DFT results

compound & space group & functional & optical absorption per unit volume of a small spherical particle in water between 400 and 700 nm [μm²/μm³] & optical absorption per unit volume of a small spherical particle in water between 700 and 1350 nm [μm²/μm³] \\
\hline
Nb₆VCr & I4/mmm & r2SCAN & 12 & 3.6 \\
Y3Pd2Ga4 & C2/m & r2SCAN & 23 & 5.5 \\
AgZn₃ & Imm2 & r2SCAN & 9.0 & 4.1 \\
Sr₂RhSi₃ & Fmmm & r2SCAN & 20 & 5.4 \\